Task: estimate the GGA-PBEsol result for triclinic LiAgMgC2O6 (space group P1).
Answer: calculated bandgap energy 2.36 eV

Task: estimate the HSEsol result for monoclinic YLuSi2O7 (space group C2).
Answer: calculated bandgap energy 6.46 eV